When ordered ZrGe0.5Si0.5O4 in P2/m is calculated with r2SCAN meta-GGA, the E_f is -2.86 eV per atom.